First-principles data

r2SCAN with HSE06 band edges run on InAl7N8 (Cm), interstitial Ta, an ordered alloy (remark: a lower state may be missing; spin-orbit coupling matters here, and is left out; less sure for a partly filled d or f shell; a charge may not be stable; the host's gap may be too narrow) finished: (+2/+1) level relative to the valence band maximum = 3.50 eV, (+2/+1) level's depth below the conduction band minimum = 1.03 eV, (+1/0) level relative to the valence band maximum = 3.60 eV, (+1/0) level's depth below the conduction band minimum = 0.93 eV
r2SCAN+rVV10 run on a vacancy of Pd in free-standing monolayer PdS2 (pentagonal) (remark: such values missed their lab check) finished: (+1/0) level relative to the valence band maximum = -0.31 eV, (+1/0) level's depth below the conduction band minimum = 1.74 eV, (+1/0) charge transition level relative to the vacuum level = -6.06 eV, (0/-1) level relative to the valence band maximum = 0.81 eV, (0/-1) level's depth below the conduction band minimum = 0.62 eV, (0/-1) charge transition level relative to the vacuum level = -4.94 eV